formula, symmetry, case, method, remark, result, measured
Hf4TaS9Te, P3m1, -, rev-vdW-DF2, -, density 6.580 g/cm³; mean distance to the nearest neighbour 2.551 Å; lattice constant a 3.584 Å; lattice constant c 29.74 Å; mean distance from the Ta site to its 6 nearest neighbours 2.520 Å, -
Sc2InGaO6, R3, "67% unlike-species pairs, R3 ordering", DFT (r2SCAN), -, density 5.017 g/cm³; mean distance to the nearest neighbour 2.025 Å; lattice constant a 5.306 Å; lattice constant c 30.17 Å, -
Ru3PtPdNi7, Pmmm, -, DFT-PBEsol, -, density 11.78 g/cm³; mean distance to the nearest neighbour 2.507 Å; lattice constant a 3.654 Å; lattice constant b 3.654 Å; lattice constant c 10.72 Å; mean distance from the Ru site to its 12 nearest neighbours 2.566 Å, -
Ta2Ag9Ni, I4/mmm, "56% unlike-species pairs, I4/mmm ordering", DFT (r2SCAN), -, density 11.39 g/cm³; mean distance to the nearest neighbour 2.693 Å; lattice constant a 6.877 Å; lattice constant c 17.15 Å, -
ScPd4ZnGa2, I-4m2, -, DFT (r2SCAN), -, density 9.277 g/cm³; mean distance to the nearest neighbour 2.659 Å; lattice constant a 6.230 Å; lattice constant c 12.46 Å, -
PbF4, C2/c, -, HSE06+D3, -, density 7.636 g/cm³; mean distance to the nearest neighbour 2.091 Å; lattice constant a 6.827 Å; lattice constant b 5.055 Å; β of the conventional cell 93.85 °; mean distance from the Pb site to its 4 nearest neighbours 2.092 Å, PbF4 (I4/mmm): density = 6.7 g/cm³ (293 K)
Nb3CrAl2C2, P3m1, -, DFT (r2SCAN), -, density 6.207 g/cm³; mean distance to the nearest neighbour 2.278 Å; lattice constant a 3.054 Å; lattice constant c 13.53 Å; mean distance from the Nb site to its 3 nearest neighbours 2.177 Å, -
Sc2TaVO8, Amm2, -, DFT (r2SCAN), -, density 4.553 g/cm³; mean distance to the nearest neighbour 1.822 Å; lattice constant a 6.534 Å; lattice constant b 5.850 Å; lattice constant c 8.584 Å; mean distance from the Ta site to its 4 nearest neighbours 1.852 Å, -
Cd2CuHgTe4, Pmm2, -, DFT (r2SCAN), -, density 6.426 g/cm³; mean distance to the nearest neighbour 2.697 Å; lattice constant a 4.484 Å; lattice constant b 9.034 Å; lattice constant c 6.375 Å; mean distance from the Cu site to its 4 nearest neighbours 2.580 Å, -
Ce2CuRh5B2, I4/mmm, -, DFT-PBEsol, -, density 10.03 g/cm³; mean distance to the nearest neighbour 2.249 Å; lattice constant a 5.921 Å; lattice constant c 8.313 Å; mean distance from the Cu site to its 2 nearest neighbours 2.027 Å, -
Zr3NbGa2C2, P-3m1, "17% unlike-species pairs, P-3m1 ordering", DFT (r2SCAN), -, density 6.756 g/cm³; mean distance to the nearest neighbour 2.427 Å; lattice constant a 3.280 Å; lattice constant c 27.97 Å, -
Ti2Ir3Ni2Al3, P4mm, -, DFT (r2SCAN), -, density 10.79 g/cm³; mean distance to the nearest neighbour 2.565 Å; lattice constant a 2.923 Å; lattice constant c 15.69 Å; mean distance from the Ir site to its 14 nearest neighbours 2.801 Å, -
Nb3W, Immm, -, DFT (r2SCAN), -, density 11.03 g/cm³; mean distance to the nearest neighbour 2.794 Å; lattice constant a 3.252 Å; lattice constant b 4.595 Å; lattice constant c 9.318 Å; mean distance from the Nb site to its 14 nearest neighbours 3.017 Å, -
Ti2CrAg, P4/mmm, -, DFT (r2SCAN), -, density 6.868 g/cm³; mean distance to the nearest neighbour 2.651 Å; lattice constant a 3.050 Å; lattice constant c 6.644 Å; mean distance from the Ti site to its 13 nearest neighbours 2.834 Å, -
Ba2CoB2O6, R-3m, -, DFT (r2SCAN), -, density 5.491 g/cm³; mean distance to the nearest neighbour 1.701 Å; lattice constant a 5.365 Å; lattice constant c 16.42 Å; mean distance from the Co site to its 6 nearest neighbours 2.127 Å, -
ZnHg4SeTe4, Imm2, -, DFT (r2SCAN), -, density 7.351 g/cm³; mean distance to the nearest neighbour 2.749 Å; lattice constant a 4.533 Å; lattice constant b 4.537 Å; lattice constant c 32.01 Å; mean distance from the Zn site to its 4 nearest neighbours 2.680 Å, -
Ge2Mg2STe3, P4/mmm, -, DFT (r2SCAN), -, density 5.120 g/cm³; mean distance to the nearest neighbour 2.772 Å; lattice constant a 4.135 Å; lattice constant c 11.55 Å; mean distance from the Mg site to its 6 nearest neighbours 2.911 Å, -
MgTiN2, Pnma, -, DFT (r2SCAN), -, density 3.636 g/cm³; mean distance to the nearest neighbour 1.976 Å; lattice constant a 6.074 Å; lattice constant b 4.255 Å; lattice constant c 7.081 Å; mean distance from the Mg site to its 4 nearest neighbours 2.121 Å, -
CoPtCu2Al4, P4mm, -, DFT-PBEsol, -, density 7.891 g/cm³; mean distance to the nearest neighbour 2.531 Å; lattice constant a 2.883 Å; lattice constant c 12.38 Å; mean distance from the Cu site to its 8 nearest neighbours 2.568 Å, -
Nb2MnRu3, P4/mmm, -, DFT-PBEsol, not the ground state, density 10.19 g/cm³; mean distance to the nearest neighbour 2.662 Å; lattice constant a 3.132 Å; lattice constant c 9.041 Å; mean distance from the Nb site to its 14 nearest neighbours 2.872 Å, -
B4Al2PSb5, P3m1, -, DFT (r2SCAN), -, density 5.028 g/cm³; mean distance to the nearest neighbour 2.276 Å; lattice constant a 3.808 Å; lattice constant c 19.38 Å; mean distance from the B site to its 4 nearest neighbours 2.299 Å, -
IrHgSe4, P2/m, -, DFT-PBEsol, -, density 8.952 g/cm³; mean distance to the nearest neighbour 2.494 Å; lattice constant a 4.760 Å; lattice constant b 3.797 Å; lattice constant c 7.308 Å; β of the conventional cell 95.47 °, -
BN, R3m, -, DFT (r2SCAN), -, density 3.491 g/cm³; mean distance to the nearest neighbour 1.563 Å; lattice constant a 2.551 Å; lattice constant c 31.41 Å; mean distance from the B site to its 4 nearest neighbours 1.565 Å, BN (phase not stated): density = 2.3 g/cm³ (pyrolytic)
CaFePdSi2, I-4m2, -, DFT-PBEsol, -, density 5.430 g/cm³; mean distance to the nearest neighbour 2.495 Å; lattice constant a 3.984 Å; lattice constant c 9.960 Å; mean distance from the Pd site to its 4 nearest neighbours 2.348 Å, -